Relaxed structures from a DFT study of Sc on Si's site at the Si core of the 90° Shockley partial in SiC (F-43m)

They can include metastable forms and reference structures, such as a clean host or a free molecule. Learned potentials proposed many of the starting structures, and made any amorphous part.

The defect in the dipole's cell (C288ScSi287, charge +1), relaxed in r2SCAN:
576
Lattice="15.0888 -15.1411 0.0158 16.9147 15.1411 -0.0209 0 0 12.3218" pbc="T T T"
Si 17.448 -12.278 0.013
C 12.056 -10.421 0.011
C 17.391 -10.393 0.008
Si 13.836 -9.783 0.01
C 8.448 -7.882 0.019
C 13.828 -7.888 0.006
C 20.929 -5.375 0.004
Si 22.702 -4.782 0.021
Si 6.581 -4.679 0.017
C 22.756 -2.898 0.022
C 27.844 -2.92 0.007
C 6.337 -2.825 0.019
Si 2.86 -2.197 0.015
C 2.611 -0.304 0.032
Si 0.803 0.322 0.004
Si 6.017 0.438 0.022
C 27.267 2.155 0.006
Si 29.043 2.825 -0.006
C 12.844 4.746 -0.001
C 18.147 4.732 -0.002
C 23.549 4.684 0.029
Si 25.353 5.331 0.006
Si 14.622 5.37 -0.002
Si 19.948 5.354 0.004
C 9.338 7.241 -0.003
C 14.627 7.246 0.004
C 19.961 7.249 0.002
Si 11.102 7.852 0.017
Si 16.396 7.884 -0.001
Si 21.751 7.884 0.008
C 11.081 9.712 0.046
C 16.357 9.77 -0.004
C 21.718 9.776 0
Si 12.827 10.354 0.004
Si 18.123 10.407 -0.006
C 18.019 12.297 -0.013
Si 14.468 12.905 -0.017
Si 23.545 2.758 0.064
Si 24.526 -2.322 0.169
C 25.058 -0.5 0.606
C 26.591 -0.495 1.316
C 13.051 -12.939 1.547
C 14.738 -10.409 1.55
C 20.021 -10.346 1.538
Si 16.502 -9.769 1.549
C 16.493 -7.884 1.545
C 21.773 -7.871 1.539
Si 12.934 -7.264 1.549
Si 23.544 -7.288 1.549
Si 18.26 -7.245 1.544
C 12.979 -5.361 1.548
C 18.296 -5.365 1.541
C 7.561 -5.29 1.549
Si 9.411 -4.698 1.544
Si 14.782 -4.737 1.544
Si 20.07 -4.748 1.543
C 20.155 -2.865 1.536
C 14.895 -2.841 1.543
Si 11.345 -2.226 1.544
Si 16.707 -2.208 1.535
C 22.173 -0.379 1.487
C 11.625 -0.306 1.538
C 16.933 -0.319 1.52
Si 13.485 0.34 1.535
Si 18.764 0.313 1.494
Si 30.171 0.309 1.512
Si 8.42 0.557 1.464
C 3.249 2.239 1.538
C 13.623 2.219 1.532
C 18.956 2.2 1.525
C 8.406 2.359 1.521
Si 20.795 2.807 1.531
Si 4.958 2.936 1.526
Si 15.421 2.852 1.534
C 15.485 4.733 1.538
C 20.844 4.71 1.542
C 26.245 4.663 1.54
C 10.206 4.772 1.534
Si 6.685 5.42 1.513
Si 11.978 5.374 1.545
Si 17.271 5.368 1.538
C 17.285 7.257 1.54
Si 13.743 7.869 1.546
Si 19.068 7.89 1.54
C 13.71 9.744 1.548
C 19.034 9.786 1.538
Si 15.459 10.392 1.537
Si 20.813 10.433 1.538
C 15.366 12.277 1.525
Si 17.102 12.928 1.527
C 16.886 14.82 1.521
Si 14.809 -12.297 1.552
Si 11.134 -9.812 1.553
C 11.137 -7.899 1.55
Si 7.549 -7.229 1.559
C 23.543 -5.443 1.557
Si 25.293 -4.837 1.624
C 3.785 -2.806 1.579
C 9.57 -2.838 1.623
Si 21.929 -2.269 1.551
Si 26.966 -2.33 1.554
Si 5.567 -2.152 1.562
C 5.319 -0.24 1.601
Si 3.457 0.355 1.565
Si 26.269 2.726 1.552
Si 10.183 2.927 1.55
Si 22.655 5.33 1.568
C 11.982 7.234 1.554
C 22.669 7.253 1.55
C 25.265 -2.995 1.713
C 24.383 2.108 1.656
Si 23.922 0.234 1.868
C 9.095 -0.292 2.967
C 29.278 -0.339 3.012
Si 21.343 0.271 3.016
Si 27.401 0.263 2.964
C 15.71 -12.927 3.091
Si 17.453 -12.28 3.097
C 12.052 -10.43 3.09
C 17.391 -10.398 3.09
Si 13.834 -9.788 3.089
Si 19.14 -9.746 3.088
C 8.445 -7.889 3.098
C 13.829 -7.894 3.086
C 19.13 -7.879 3.085
Si 10.249 -7.257 3.097
Si 15.61 -7.259 3.085
Si 20.892 -7.263 3.081
C 10.282 -5.352 3.099
C 15.654 -5.369 3.081
C 20.906 -5.41 3.083
Si 22.671 -4.841 3.09
Si 12.097 -4.722 3.092
Si 17.438 -4.734 3.08
Si 6.658 -4.641 3.091
C 22.68 -3.017 3.086
C 27.847 -2.906 3.102
C 12.213 -2.811 3.104
C 17.545 -2.847 3.075
C 6.654 -2.666 3.085
Si 2.848 -2.198 3.1
Si 8.64 -2.162 3.055
Si 14.042 -2.211 3.09
Si 19.333 -2.221 3.073
C 2.619 -0.303 3.092
C 14.256 -0.316 3.087
C 19.547 -0.333 3.051
Si 0.816 0.324 3.074
Si 16.095 0.325 3.069
Si 10.847 0.357 3.099
C 11.006 2.233 3.068
C 16.273 2.21 3.07
C 21.656 2.158 3.094
C 27.242 2.16 3.065
C 5.805 2.375 3.078
Si 18.084 2.843 3.068
Si 29.032 2.814 3.062
Si 12.784 2.858 3.08
Si 7.545 3.002 3.067
C 12.839 4.732 3.081
C 18.154 4.735 3.075
C 23.545 4.681 3.129
C 7.566 4.833 3.058
Si 25.353 5.325 3.087
Si 9.336 5.405 3.076
Si 14.615 5.364 3.081
Si 19.956 5.36 3.081
C 14.624 7.241 3.084
C 9.337 7.253 3.079
C 19.975 7.265 3.079
Si 11.106 7.848 3.101
Si 16.394 7.882 3.08
Si 21.773 7.907 3.085
C 11.091 9.698 3.128
C 16.356 9.768 3.077
C 21.764 9.832 3.076
Si 12.826 10.357 3.094
Si 18.12 10.406 3.076
C 18.012 12.296 3.073
Si 14.463 12.914 3.057
Si 5.984 0.529 3.196
Si 23.533 2.758 3.185
Si 24.36 -2.346 3.265
C 23.847 -0.512 3.729
Si 8.104 0.521 4.307
C 22.307 -0.499 4.401
C 26.734 -0.382 4.548
C 13.037 -12.944 4.624
Si 14.804 -12.303 4.63
C 14.734 -10.414 4.63
C 20.022 -10.352 4.637
Si 11.154 -9.794 4.634
Si 16.5 -9.773 4.629
C 11.151 -7.894 4.632
C 16.491 -7.888 4.625
C 21.773 -7.866 4.625
Si 12.942 -7.261 4.627
Si 23.545 -7.277 4.637
Si 7.547 -7.235 4.638
Si 18.258 -7.249 4.624
C 12.988 -5.363 4.623
C 18.293 -5.372 4.621
C 23.545 -5.426 4.643
C 7.555 -5.302 4.636
Si 20.064 -4.76 4.621
Si 9.378 -4.685 4.633
Si 14.788 -4.736 4.621
C 20.142 -2.888 4.616
C 3.811 -2.825 4.627
C 14.907 -2.844 4.619
Si 21.912 -2.325 4.608
Si 26.96 -2.273 4.632
Si 5.585 -2.15 4.627
Si 11.313 -2.172 4.65
Si 16.711 -2.207 4.615
C 16.928 -0.318 4.606
Si 3.417 0.342 4.645
Si 13.429 0.337 4.642
Si 18.741 0.318 4.594
Si 30.151 0.306 4.572
C 3.247 2.234 4.626
C 13.63 2.218 4.615
C 18.944 2.207 4.612
C 8.423 2.331 4.566
Si 15.421 2.848 4.613
Si 20.775 2.822 4.618
Si 26.339 2.804 4.638
Si 4.96 2.925 4.634
Si 10.186 2.91 4.609
C 15.489 4.733 4.618
C 20.837 4.722 4.625
C 26.28 4.707 4.623
C 10.209 4.769 4.609
Si 22.648 5.342 4.649
Si 6.684 5.423 4.608
Si 11.98 5.373 4.626
Si 17.274 5.367 4.617
C 11.984 7.235 4.637
C 17.288 7.256 4.619
C 22.665 7.26 4.631
Si 13.746 7.868 4.626
Si 19.071 7.888 4.62
C 13.714 9.74 4.627
C 19.038 9.783 4.614
Si 15.461 10.396 4.617
Si 20.818 10.424 4.616
C 15.365 12.284 4.605
Si 17.103 12.93 4.607
C 16.888 14.822 4.588
Si 25.302 -4.824 4.682
C 25.279 -2.974 4.738
C 9.416 -2.746 4.655
C 5.18 -0.275 4.677
C 11.572 -0.276 4.681
C 24.556 2.141 4.741
Si 24.989 0.259 4.953
C 7.814 -0.285 5.982
Si 21.516 0.263 6.044
Si 8.33 -2.152 6.108
Si 19.347 -2.217 6.148
C 14.297 -0.318 6.149
C 19.634 -0.334 6.095
C 29.36 -0.342 6.128
Si 16.097 0.324 6.142
Si 27.567 0.261 6.082
C 21.688 2.16 6.135
Si 7.572 2.948 6.12
C 7.571 4.8 6.134
Si 9.337 5.395 6.149
C 18.032 12.3 6.148
Si 14.467 12.906 6.144
C 15.706 -12.928 6.173
Si 17.45 -12.282 6.177
C 12.058 -10.428 6.173
C 17.391 -10.396 6.171
Si 13.837 -9.786 6.171
Si 19.138 -9.733 6.168
C 8.447 -7.883 6.18
C 13.831 -7.893 6.166
C 19.135 -7.862 6.165
Si 10.25 -7.254 6.168
Si 15.612 -7.258 6.165
Si 20.902 -7.241 6.164
C 15.658 -5.367 6.161
C 20.929 -5.373 6.166
C 10.286 -5.34 6.156
Si 22.702 -4.781 6.181
Si 6.606 -4.697 6.177
Si 12.104 -4.729 6.159
Si 17.441 -4.732 6.16
C 22.756 -2.898 6.182
C 27.843 -2.918 6.168
C 6.531 -2.802 6.174
C 12.216 -2.833 6.153
C 17.554 -2.842 6.154
Si 2.879 -2.197 6.177
Si 14.052 -2.206 6.154
C 2.625 -0.307 6.194
Si 0.811 0.321 6.166
Si 6.04 0.368 6.191
C 16.276 2.212 6.152
C 27.267 2.154 6.167
C 5.864 2.263 6.152
C 11.065 2.343 6.152
Si 18.08 2.846 6.151
Si 23.544 2.758 6.225
Si 29.044 2.822 6.156
Si 12.821 2.899 6.157
C 18.151 4.735 6.159
C 23.549 4.684 6.19
C 12.863 4.762 6.163
Si 25.353 5.329 6.167
Si 14.628 5.379 6.161
Si 19.951 5.358 6.164
C 9.338 7.245 6.157
C 14.635 7.254 6.165
C 19.967 7.256 6.163
Si 11.102 7.855 6.179
Si 16.401 7.889 6.16
Si 21.758 7.89 6.169
C 11.081 9.715 6.207
C 16.363 9.775 6.157
C 21.734 9.792 6.16
Si 12.827 10.355 6.166
Si 18.129 10.41 6.155
Si 24.525 -2.322 6.33
Si 10.91 0.497 6.291
C 25.057 -0.5 6.767
Si 8.807 0.512 7.342
C 26.59 -0.495 7.477
C 9.425 -2.73 7.594
C 22.172 -0.379 7.647
C 8.442 2.326 7.635
C 13.052 -12.941 7.709
Si 14.811 -12.298 7.713
C 14.738 -10.41 7.711
C 20.025 -10.359 7.694
Si 11.135 -9.816 7.712
Si 16.502 -9.77 7.71
C 11.141 -7.905 7.704
C 16.494 -7.884 7.706
C 21.772 -7.871 7.698
Si 12.938 -7.268 7.705
Si 23.543 -7.287 7.71
Si 7.55 -7.231 7.723
Si 18.26 -7.244 7.705
C 12.985 -5.367 7.698
C 18.297 -5.364 7.702
C 23.543 -5.442 7.718
C 7.558 -5.295 7.713
Si 9.382 -4.672 7.672
Si 14.787 -4.737 7.699
Si 20.07 -4.746 7.705
C 20.155 -2.863 7.698
C 3.828 -2.81 7.721
C 14.909 -2.842 7.691
Si 21.929 -2.268 7.712
Si 26.965 -2.33 7.716
Si 11.361 -2.168 7.676
Si 16.715 -2.206 7.689
Si 5.618 -2.147 7.744
C 11.765 -0.305 7.727
C 16.945 -0.317 7.674
Si 3.476 0.347 7.731
Si 13.508 0.326 7.701
Si 18.768 0.315 7.652
Si 30.174 0.309 7.673
C 3.255 2.232 7.698
C 13.646 2.217 7.694
C 18.96 2.203 7.685
Si 26.268 2.725 7.713
Si 20.796 2.809 7.692
Si 4.97 2.913 7.683
Si 15.427 2.852 7.695
Si 10.194 2.952 7.681
C 15.493 4.737 7.7
C 20.846 4.713 7.703
C 26.244 4.663 7.701
C 10.215 4.797 7.698
Si 22.656 5.332 7.729
Si 6.686 5.418 7.671
Si 11.987 5.384 7.701
Si 17.276 5.371 7.699
C 11.987 7.243 7.715
C 17.29 7.26 7.701
C 22.67 7.256 7.712
Si 13.747 7.874 7.706
Si 19.073 7.893 7.702
C 13.713 9.748 7.708
C 19.042 9.789 7.698
Si 15.462 10.395 7.697
Si 20.825 10.433 7.701
C 15.367 12.28 7.683
Si 17.105 12.929 7.684
C 16.891 14.82 7.681
Si 25.292 -4.836 7.785
C 5.337 -0.255 7.784
C 24.383 2.108 7.817
C 25.264 -2.995 7.875
Si 23.921 0.234 8.028
C 9.1 -0.268 9.078
Si 27.401 0.263 9.124
C 17.392 -10.399 9.249
Si 13.834 -9.788 9.249
Si 19.141 -9.748 9.242
C 13.829 -7.894 9.246
C 19.13 -7.88 9.243
Si 10.249 -7.252 9.238
Si 15.61 -7.258 9.245
Si 20.892 -7.265 9.241
C 15.654 -5.367 9.241
C 20.905 -5.41 9.245
C 10.284 -5.342 9.214
Si 12.104 -4.725 9.232
Si 17.438 -4.732 9.241
C 22.679 -3.017 9.248
C 12.234 -2.823 9.22
C 17.545 -2.844 9.236
Si 2.853 -2.199 9.248
Si 14.06 -2.209 9.228
Si 19.333 -2.219 9.235
Si 8.655 -2.122 9.183
C 14.32 -0.317 9.245
C 19.548 -0.331 9.213
C 29.278 -0.339 9.172
Si 0.821 0.323 9.236
Si 10.875 0.348 9.213
Si 16.123 0.325 9.232
Si 21.343 0.272 9.177
C 11.014 2.236 9.214
C 16.284 2.212 9.233
C 27.242 2.161 9.226
C 5.815 2.361 9.234
Si 18.089 2.845 9.23
Si 29.032 2.814 9.222
Si 12.789 2.858 9.224
Si 7.561 2.974 9.171
C 12.843 4.734 9.24
C 18.157 4.737 9.237
C 7.571 4.819 9.202
Si 25.353 5.327 9.249
Si 9.336 5.408 9.23
Si 14.618 5.365 9.238
Si 19.958 5.362 9.243
C 14.627 7.243 9.244
C 9.337 7.256 9.242
C 19.977 7.267 9.242
Si 16.395 7.883 9.24
Si 21.775 7.91 9.249
C 16.357 9.769 9.237
C 21.767 9.835 9.241
Si 18.122 10.407 9.235
C 18.015 12.296 9.222
Si 14.463 12.915 9.217
C 15.712 -12.927 9.252
Si 17.456 -12.282 9.255
C 12.052 -10.43 9.251
C 8.447 -7.885 9.26
Si 22.671 -4.841 9.252
Si 6.662 -4.632 9.264
C 27.847 -2.905 9.263
C 6.659 -2.665 9.273
C 2.628 -0.304 9.255
C 21.657 2.159 9.255
Si 23.533 2.759 9.346
C 23.546 4.682 9.29
Si 11.106 7.85 9.26
C 11.091 9.699 9.289
Si 12.827 10.358 9.254
Si 24.359 -2.346 9.427
Si 6.01 0.51 9.377
C 23.846 -0.512 9.891
Si 8.109 0.56 10.418
C 9.575 -2.812 10.631
C 22.306 -0.499 10.563
C 26.734 -0.382 10.709
Si 30.15 0.306 10.732
C 8.424 2.363 10.701
Si 10.172 2.915 10.728
C 16.886 14.823 10.746
C 13.037 -12.943 10.784
Si 14.804 -12.302 10.79
C 14.734 -10.412 10.791
C 20.022 -10.346 10.79
Si 11.152 -9.789 10.791
Si 16.5 -9.772 10.789
C 11.147 -7.884 10.784
C 16.49 -7.886 10.786
C 21.776 -7.872 10.783
Si 12.94 -7.258 10.784
Si 23.545 -7.278 10.798
Si 7.551 -7.224 10.803
Si 18.257 -7.249 10.783
C 12.985 -5.361 10.778
C 18.291 -5.371 10.782
C 23.545 -5.426 10.805
C 7.565 -5.284 10.802
Si 20.063 -4.761 10.782
Si 25.302 -4.825 10.843
Si 9.412 -4.681 10.762
Si 14.785 -4.736 10.78
C 20.14 -2.888 10.779
C 3.774 -2.823 10.772
C 14.903 -2.843 10.777
Si 21.911 -2.325 10.77
Si 26.96 -2.273 10.793
Si 5.544 -2.155 10.809
Si 11.351 -2.222 10.761
Si 16.711 -2.206 10.777
C 11.621 -0.308 10.783
C 16.94 -0.318 10.777
Si 3.418 0.346 10.814
Si 13.495 0.337 10.77
Si 18.747 0.318 10.76
C 3.247 2.237 10.785
C 13.627 2.217 10.773
C 18.946 2.207 10.775
Si 20.777 2.823 10.78
Si 26.339 2.806 10.799
Si 4.959 2.935 10.778
Si 15.426 2.851 10.771
C 15.487 4.733 10.779
C 20.839 4.722 10.787
C 26.28 4.709 10.784
C 10.212 4.769 10.768
Si 22.65 5.344 10.81
Si 6.69 5.415 10.756
Si 11.978 5.374 10.777
Si 17.274 5.366 10.778
C 11.984 7.234 10.797
C 17.285 7.254 10.78
C 22.668 7.263 10.793
Si 13.745 7.867 10.785
Si 19.068 7.887 10.781
C 13.714 9.739 10.787
C 19.032 9.78 10.775
Si 15.46 10.395 10.776
Si 20.81 10.425 10.778
C 15.365 12.284 10.763
Si 17.104 12.93 10.763
C 25.279 -2.975 10.9
C 5.185 -0.269 10.854
C 24.557 2.142 10.902
Si 24.989 0.26 11.114
C 7.865 -0.074 12.203
Si 21.516 0.263 12.207
Si 27.567 0.262 12.243
C 15.705 -12.927 12.333
Si 19.139 -9.73 12.325
C 19.136 -7.861 12.324
Si 10.25 -7.251 12.327
Si 15.61 -7.256 12.327
Si 20.903 -7.244 12.323
C 15.652 -5.365 12.324
C 10.292 -5.344 12.315
Si 12.105 -4.733 12.321
Si 17.438 -4.733 12.322
C 12.221 -2.835 12.317
C 17.547 -2.843 12.318
Sc 8.374 -2.166 12.282
Si 14.048 -2.217 12.318
Si 19.344 -2.218 12.311
C 14.284 -0.319 12.317
C 19.635 -0.335 12.26
C 29.36 -0.342 12.288
Si 16.1 0.322 12.309
Si 11.109 0.484 12.315
C 16.269 2.209 12.315
C 21.689 2.16 12.297
C 5.841 2.306 12.314
C 11.006 2.29 12.305
Si 18.079 2.844 12.313
Si 12.814 2.889 12.312
Si 7.564 2.955 12.262
C 7.571 4.801 12.296
Si 9.336 5.391 12.306
